| formula | case | theory | remark | result |
|---|---|---|---|---|
| amorphous SiO2 with 4.1×10¹⁴ OH/cm² | reaction [C8H17O3P]H* + Hf(NMe2)4 → [C8H17O3P]Hf(NMe2)3* + HNMe2 (Hf(NMe2)4 = tetrakis(dimethylamido)hafnium) at a full inhibitor layer of octylphosphonic acid (bound by OctPO3H2 + OH* → PC8H18O3* + H2O; 4.1 per nm²), less one molecule per cell,, A = 1.45 nm² per cell | optB88-vdW//r²SCAN+rVV10 | not checked against measurements; one patch of a glass that a learned potential made; the reference layer relaxed to a lower form; the slab has a lower form | reaction energy to the adsorbed products, relative to the separated reactants -1.68 eV |
| clean TiN(100) | reaction [C2H5S]* + Ru(tmm)(CO)3 → [C2H5S]Ru(tmm)(CO)2* + CO (Ru(tmm)(CO)3 = tricarbonyl(trimethylenemethane)ruthenium) at a full inhibitor layer of diethyl sulfide (bound by Et2S → C2H5S* + C2H5*; 2.2 per nm²), less one molecule per cell,, A = 1.78 nm² per cell | r²SCAN+rVV10 | not checked against measurements | reaction energy to the adsorbed products, relative to the separated reactants -0.39 eV |
| aminated m-HfO2(001) (3.8 μ-NH2 and 3.8 μ-OH per nm²) | reaction O-H* + MoO2Cl2 → O-MoO2Cl* + HCl at a full inhibitor layer of aniline (bound by aniline + NH2* → C6H6N* + NH3; 3.8 per nm²), A = 1.06 nm² per cell | HSE06-D3(BJ)//r²SCAN+rVV10 | not checked against measurements; other bonds change too; the slab has a lower form | ΔE_rxn (separated reactants → separated products) 0.19 eV |
| amorphous Al2O3 with 7.2×10¹⁴ OH/cm² | reaction [C6H6N]* + ZnEt2 → Et* + [C6H6N]ZnEt (ZnEt2 = diethylzinc) at a full inhibitor layer of aniline (bound by aniline + OH* → C6H6N* + H2O; 4.5 per nm²), A = 1.11 nm² per cell | r²SCAN+rVV10 | not checked against measurements; one patch of a glass that a learned potential made; the slab has a lower form | reaction energy to the adsorbed products, relative to the separated reactants 1.86 eV; ΔE_rxn (separated reactants → separated products) 0.68 eV |
| clean copper (111) surface | reaction [C7H7N]H* + Ru(EtCp)2 → [C7H7N]Ru(EtCp)* + EtCpH (Ru(EtCp)2 = bis(ethylcyclopentadienyl)ruthenium) at a full inhibitor layer of p-toluidine (bound by toluidine → C7H8N* + ½ H2; 4.0 per nm²), less one molecule per cell,, A = 1.48 nm² per cell | optB88-vdW//r²SCAN+rVV10 | not checked against measurements; a spectator ligand has slipped on or left its metal | reaction energy to the adsorbed products, relative to the separated reactants 0.81 eV |
| bare W(110) | reaction [C2H3O2]* + WF6 → F* + [C2H3O2]WF5* at a full inhibitor layer of acetic acid (bound by AcOH → C2H3O2* + ½ H2; 7.4 per nm²), less one molecule per cell,, 1.48 nm² cell | rev-vdW-DF2//r²SCAN+rVV10 | not checked against measurements | reaction energy to the adsorbed products, relative to the separated reactants 0.26 eV |
| β-Si3N4(0001) terminated with 6.0 Cl/nm² and 6.0 NH/nm² | reaction N-H* + RuCp2 → N-Ru(C5H5)* + CpH (RuCp2 = bis(cyclopentadienyl)ruthenium), A = 1.50 nm² per cell | ωB97M-V//r²SCAN+rVV10 | not checked against measurements | ΔE_rxn (separated reactants → separated products) 3.10 eV |
| Si(100)-(2×1) surface with one NH2 and one H per dimer and all NH2 groups aligned on one side of the row | reaction MoO2Cl2 → MoOCl2* + O*, A = 1.18 nm² per cell | r²SCAN+rVV10 | not checked against measurements; its electronic state is in doubt | reaction energy to the adsorbed products relative to the separated reactants (annealed surface) -2.43 eV |